First-principles data

Hf on Al's site next to Hf on Al's site in wurtzite AlN (P63mc) (charge 0, spin 1, about Cs symmetry, nucleus: Al with 4 N at 1.88 to 1.89 Å, 3.27 Å from the atom with the most spin, mean of 2 alike) was studied in hybrid DFT (HSE06) (remark: the ground state is unsure; the isotropic part lacks core polarization), where its smallest-magnitude principal component of A(²⁷Al) equals 9.52 MHz, its intermediate-magnitude principal component of A(²⁷Al) equals 9.78 MHz and its largest-magnitude principal component of A(²⁷Al) equals 11.9 MHz.
A pair made of hafnium substituting for aluminum and hafnium substituting for aluminum in sapphire (Al2O3) (charge +1, spin 1/2, about D3 symmetry, nucleus: Al with 6 O at 1.84 to 1.97 Å, 3.27 Å from the atom with the most spin, mean of 6 alike) was studied in hybrid DFT (HSE06) (remark: the isotropic part lacks core polarization), where its smallest-magnitude principal component of A(²⁷Al) equals 0.29 MHz, its intermediate-magnitude principal component of A(²⁷Al) equals 0.45 MHz and its largest-magnitude principal component of A(²⁷Al) equals 1.26 MHz.